1. Al₃Cu₂NiHf₂Sc in No. 38: r2SCAN volume 16.0 Å^3/atom
2. Pb4SnTe5 in I4/mmm: PBEsol volume 33.0 Å^3/atom
3. Mg-La-Ir-Rh compound Mg₄La₂IrRh in No. 38: PBEsol volume 22.3 Å^3/atom
4. μ-phase Ni₆Ta₇: r²SCAN+rVV10 volume 14.1 Å^3/atom
5. Sr2IrRhO8 in C2: MACE-MPA-0 (machine-learned potential) volume 15.4 Å^3/atom
6. CaFAt in P4/nmm: HSE06+D3 volume 26.1 Å^3/atom
7. ScSb₃Se₄Te₂ in No. 6: PET-OMat-S+D3(BJ) (machine-learned potential) volume 27.2 Å^3/atom
8. hafnium titanium tin sulfide Hf₂TiSnS₈ in No. 10: r²SCAN+D3(BJ) volume 21.8 Å^3/atom
9. Mn-Al-Ga compound Mn₂Al₃Ga₃ in No. 21: HISS (remark: doubtful) volume 16.2 Å^3/atom
10. GeAs₂ in No. 55: r²SCAN+D3(BJ)-ATM volume 24.1 Å^3/atom
11. HfCoSi in P4/nmm: SevenNet-l3i5 (machine-learned potential) volume 14.9 Å^3/atom
12. PbLaSbO₆ in No. 149: HSE06 volume 14.8 Å^3/atom